{"compound": "Ge in −3% strained Si(001) in the presence of Cl (Δμ = −0.35 eV)", "method": "VASP (PBE)", "surface formation energy [J/m²]": 0.730, "Δμ at which the surface clears [eV]": -0.809, "distance in chemical potential to a phase boundary [eV]": 0.46, "segregation energy ΔE_seg [eV]": -0.0422}